Cs2CeCl6 [Fm-3m] was studied in PBEsol+U (remark: without LO-TO splitting), where its top zone-centre optical mode equals 284 cm⁻¹.

C16H4I4N4 [P-1] was studied in DFT-LDA, where its theoretical E_gap equals 1.3 eV.

TiVO4 [I-4m2] (+0.75% biaxial strain in the (001) plane) was studied in PET-OMat-S (machine-learned potential), where its elastic strain energy equals 1.105 meV per atom and its direction-averaged in-plane stress σip (positive for tension) equals 2.018 GPa.

Sb4TeSe3Cl4 [P3m1] (-2.4% equibiaxial strain in (0001)) was studied in DFT-LDA, where its volume equals 26 Å3/atom.

Within SCAN+rVV10, Ru5Pt2Ni [R-3m] is found to have a density of electronic states g(E) within roughly 0.2 eV on either side of the Fermi level of 1.097 states/eV per atom, a DOS spin polarization near EF of -12.59 % and a maximum site-projected spin moment of 1.126 μB.

SrCoPdO6 [P312] was studied in BEEF-vdW, where its volume equals 14 Å3/atom.

GaAl4As4Sb [Imm2] ((001) biaxial strain, ε∥ = +1.5%, ε⊥ = 0) was studied in GGA-PBEsol, where its me* equals 0.09 m_0.

Ru2Ge [P63/mmc] was studied in BEEF-vdW, where its magnetization M equals 0.3 Bohr magnetons per atom.

C4H12Br4CuN2 [C2/c] (pressure: 12 GPa) was studied in r²SCAN+D3(BJ), where its lowest zone-centre optic mode frequency (negative when imaginary) equals 45.24 cm⁻¹.

Within MACE-MPA-0 (machine-learned potential), Y2ScNi9 [R-3m] (pressure: 1.5 GPa) is found to have a volume of 14 Å3/atom.

Ni3AuCu2Sb2 [Amm2] was studied in GGA-PBEsol, where its E_form equals 0.0 eV per atom.

Within HSE, Sr3Mg2Li2As4 [P-3m1] is found to have a volume of 24 Å3/atom.

Within HISS+SOC, BaTiO3 [Amm2] (+3.6% shear strain between [001] and [010]) (remark: doubtful) is found to have a directional harmonic mean hole mass ⟨1/mh*⟩⁻¹ of 1.169 m_0.

Cs2GeI4 [I4/mmm] was studied in r²SCAN, where its theoretical minimum direct energy gap equals 1.142 eV.

Within r²SCAN+rVV10, MnNbSe3 [P21/m] (with the lattice vectors of MnVSe3) is found to have a theoretical E_gap of 0.0 eV.

Within HSE06+D3, C12H4F4Cl2Se2 [P-1] (-0.5% uniaxial strain along [010]) is found to have a cell parameter a of 6.083 Å, a b lattice parameter of 7.376 Å, a unit-cell parameter c of 8.011 Å, a density of 2.240 g/cc, an average nearest-neighbor distance of 1.336 Å and a minimum first-shell coordination distance d_min of C of 1.083 Å.

Ag7Pb [Fm-3m] was studied in vdW-DF-C09, where its E_form equals 0.1 eV per atom.

Within r²SCAN+rVV10, Ag2PdO2 [Immm] ((010) biaxial strain, ε∥ = +2%, ε⊥ = 0) is found to have a theoretical minimum direct energy gap of 1.086 eV.

Within SevenNet-l3i5 (machine-learned potential), Rb2CrCl2Br2 [I4/mmm] is found to have an elastic stiffness c44 of 1.37 GPa and a Voigt-Reuss-Hill Poisson ratio ν_VRH of 0.377.

Ag5Al4 [P-1] (+0.75% [001] uniaxial strain) was studied in GGA-PBEsol, where its volume equals 16 Å3/atom.

Within WC, VFeCoNi [Pmmm] (on the lattice of VFeCoAg) (remark: doubtful) is found to have a density of electronic states g(E) within roughly 0.2 eV on either side of the Fermi level of 0.636 states/eV per atom, a Fermi-surface average of vF of 2.670 10⁵ m/s, a DOS spin polarization near EF of -83.32 % and a maximum site-projected spin moment of 2.092 μB.

Within r²SCAN+D3(BJ), BiSH [P3m1] (on the lattice of BiSF) is found to have an average nearest-neighbor distance of 2.504 Å and a ⟨d⟩ from the H site to its 3 NNs of 2.374 Å.

Within GGA-PBEsol, Ag4InSn2Sb [Pmm2] is found to have a density of electronic states g(E) within roughly 0.2 eV on either side of the Fermi level of 0.402 states/eV per atom, a Voigt–Reuss–Hill shear modulus of 12.01 GPa, an isotropic Young's modulus in the Voigt–Reuss–Hill (VRH) scheme of 34.15 GPa, a Voigt-Reuss-Hill Poisson ratio ν_VRH of 0.421, a polycrystalline P-wave velocity of 3.165 km/s and a shear sound speed (polycrystalline) of 1.169 km/s.

Gd2CN2O2 [P-3m1] (-0.75% biaxial strain in the (0001) plane) was studied in PBEsol+U, where its magnetization M equals 2.0 Bohr magnetons per atom.